Calculated properties

PdAu₂CuIn₂ (P3m1) by GGA-PBEsol → ΔH_f -0.20 eV per atom
NbMoAl6 (Cmmm) by HSE (remark: doubtful: it includes the strain energy of another functional's geometry) → ΔH_f -0.41 eV per atom
Sc₂PtCu₂ (I4/mmm) by MACE-MPA-0 (machine-learned potential) → ΔH_f -0.64 eV per atom
Ti₂Ni₂Au (P4/mbm) by AM05 (remark: doubtful: it includes the strain energy of another functional's geometry) → ΔH_f -0.47 eV per atom
CaMg₅As₄ (P3̄m1) by PET-MAD-S 1.6 (machine-learned potential) → ΔH_f -0.95 eV per atom
BaSnCuSe₃ (P2₁/m) by MACE-MPA-0 (machine-learned potential) → ΔH_f -0.88 eV per atom
FeAu₁₂In₃ (P4/mmm) by r²SCAN → ΔH_f -0.06 eV per atom
strontium superoxide (P2/m) by DFT-LDA (remark: doubtful: it includes the strain energy of another functional's geometry) → ΔH_f -1.26 eV per atom
ErSBr (Pmmn) by PET-OMat-S+D3(BJ) (machine-learned potential) → ΔH_f -2.22 eV per atom
FeNi₂Ga (P4/mmm) by GGA-PBEsol → ΔH_f -0.22 eV per atom
NaLa₂TlSe₄ (P2/m) by GGA-PBEsol → ΔH_f -1.54 eV per atom
FeCoPBr (Pmm2) by r2SCAN+rVV10 → ΔH_f 0.08 eV per atom
ZrAg₅ (P4/mmm) by GGA-PBEsol → ΔH_f -0.03 eV per atom
Mo₃IrN (Pm3̄m) by vdW-DF-C09 (remark: doubtful: it includes the strain energy of another functional's geometry) → ΔH_f -0.39 eV per atom
Zr₃Pd₃Al₂Ga (Ama2) by SCAN (remark: doubtful: it includes the strain energy of another functional's geometry) → ΔH_f -0.93 eV per atom
TaAg₃ (P4/nmm) by r²SCAN → ΔH_f 0.08 eV per atom